Computed values

We ran r²SCAN+rVV10 on amorphous Al20.4Si12.2Li8.2O59.2 (remark: a learned potential made the glass) and found that its density is 2.659 g/cm³, its Young's modulus is 95.3 GPa, its mean coordination of the cations is 4.15, its mean bond length is 1.789 Å and its formation energy is -3.03 eV/atom.
We ran r²SCAN+rVV10 on amorphous Al22.2B21.4O38.3N18 (remark: a learned potential made the glass) and found that its density is 2.694 g/cm³, its Young's modulus is 140 GPa, its mean coordination of the cations is 3.78, its mean bond length is 1.674 Å and its formation energy is -2.27 eV/atom.
When amorphous Zr18.2Al7.1Nb5.4Si3O66.4 is calculated with r²SCAN+rVV10 (remark: a learned potential made the glass), the density is 4.728 g/cm³, the Young's modulus is 124 GPa, the mean coordination of the cations is 5.79, the mean bond length is 2.023 Å and the formation energy is -3.36 eV/atom.
When amorphous Ge11.9Pb11.5Te13.8O62.8 is calculated with r²SCAN+rVV10 (remark: a learned potential made the glass), the density is 6.061 g/cm³, the Young's modulus is 40.9 GPa, the mean coordination of the cations is 4.62, the mean bond length is 2.114 Å and the formation energy is -1.40 eV/atom.
We ran r²SCAN+rVV10 on amorphous germanium-antimony-selenium-sulfur (17 at.% Ge, 22 at.% Sb, 24 at.% Se and 37 at.% S) (remark: a learned potential made the glass) and found that its density is 4.063 g/cm³, its Young's modulus is 18.7 GPa, its mean coordination is 2.58, its mean bond length is 2.431 Å and its formation energy is -0.218 eV/atom.
We ran r²SCAN+rVV10 on amorphous germanium-arsenic-tellurium-selenium (21 at.% Ge, 13 at.% As, 45 at.% Te and 21 at.% Se) (remark: a learned potential made the glass) and found that its density is 5.041 g/cm³, its Young's modulus is 19.5 GPa, its mean coordination is 2.57, its mean bond length is 2.571 Å and its formation energy is -0.00294 eV/atom.
When amorphous La22.2Zr11.5Si3.3O63 is calculated with r²SCAN+rVV10 (remark: a learned potential made the glass), the density is 5.725 g/cm³, the Young's modulus is 88.9 GPa, the mean coordination of the cations is 6.38, the mean bond length is 2.330 Å and the formation energy is -3.66 eV/atom.
When amorphous Zr10.5Ta9.8Ti9.8Ge1.6O68.3 is calculated with r²SCAN+rVV10 (remark: a learned potential made the glass), the density is 5.826 g/cm³, the Young's modulus is 113 GPa, the mean coordination of the cations is 5.87, the mean bond length is 2.016 Å and the formation energy is -3.25 eV/atom.
We ran r²SCAN+rVV10 on amorphous Ga45In45Zn10 oxide (remark: a learned potential made the glass) and found that its density is 6.202 g/cm³, its Young's modulus is 117 GPa, its mean coordination of the cations is 5.11, its mean bond length is 2.042 Å and its formation energy is -1.88 eV/atom.
When amorphous Zn21.6In16.5Sn5.2O56.7 is calculated with r²SCAN+rVV10 (remark: a learned potential made the glass), the density is 6.244 g/cm³, the Young's modulus is 107 GPa, the mean coordination of the cations is 4.94, the mean bond length is 2.070 Å and the formation energy is -1.67 eV/atom.
We ran r²SCAN+rVV10 on amorphous Ga19Ge14Te67 (remark: a learned potential made the glass) and found that its density is 5.392 g/cm³, its Young's modulus is 24.4 GPa, its mean coordination is 2.89, its mean bond length is 2.684 Å and its formation energy is -0.109 eV/atom.
We ran r²SCAN+rVV10 on amorphous Hf20.5Ta11O68.5 (remark: a learned potential made the glass) and found that its density is 8.997 g/cm³, its Young's modulus is 134 GPa, its mean coordination of the cations is 6.25, its mean bond length is 2.069 Å and its formation energy is -3.47 eV/atom.
We ran r²SCAN+rVV10 on amorphous Al14.3Hf12.4La10.9O62.5 (remark: a learned potential made the glass) and found that its density is 6.419 g/cm³, its Young's modulus is 114 GPa, its mean coordination of the cations is 5.82, its mean bond length is 2.160 Å and its formation energy is -3.57 eV/atom.
We ran r²SCAN+rVV10 on amorphous B30.5Al13.1O38.3N18 (remark: a learned potential made the glass) and found that its density is 2.327 g/cm³, its Young's modulus is 89.6 GPa, its mean coordination of the cations is 3.39, its mean bond length is 1.571 Å and its formation energy is -2.13 eV/atom.
We ran r²SCAN+rVV10 on amorphous Si84Sr16 oxynitride with 78% N (remark: a learned potential made the glass) and found that its density is 3.219 g/cm³, its Young's modulus is 165 GPa, its mean coordination of the cations is 4.48, its mean bond length is 1.980 Å and its formation energy is -1.53 eV/atom.
When amorphous Zr20Si10.8Al3O66.2 is calculated with r²SCAN+rVV10 (remark: a learned potential made the glass), the density is 4.238 g/cm³, the Young's modulus is 110 GPa, the mean coordination of the cations is 5.42, the mean bond length is 1.986 Å and the formation energy is -3.37 eV/atom.